Calculated properties

With PBEsol, we obtain for Co substituting for Ru in LaRu2Al2B (P4/mmm) (1 in 8) a DOS within ~0.4 eV of EF of 0.444 states/eV per atom.
Calculations on W substituting for Hf in HfZr2N3 (P-6m2) (25% W) with LDA yield a DOS within ~0.4 eV of EF of 0.305 states/eV per atom.
With r2SCAN, we obtain for Nb3W (Pmmm) ((100) biaxial strain ε = -0.8% (a {110} plane of the underlying cubic structure)) a DOS within ~0.4 eV of EF of 0.974 states/eV per atom.
With PBEsol, we obtain for GeMnPd (P-62m) a DOS within ~0.4 eV of EF of 0.403 states/eV per atom, a spin polarization near EF of -41.74 % and a maximum local spin moment of 3.353 μB.
With r2SCAN+rVV10, we obtain for Zr2Sc4VTe2 (Amm2) a DOS within ~0.4 eV of EF of 0.743 states/eV per atom.
Calculations on Hf4Tl3 (P6/mmm) with LDA yield a DOS within ~0.4 eV of EF of 0.384 states/eV per atom.
Calculations on V substituting for Ti in ZrTiInC (P-6m2) (25% V) with revPBE yield a DOS within ~0.4 eV of EF of 0.412 states/eV per atom.
Calculations on a Bi_Se center (site 3 of 3) in Pd2SSe3 (P21) (16.7% Bi doping) with RPBE yield a DOS within ~0.4 eV of EF of 0.449 states/eV per atom.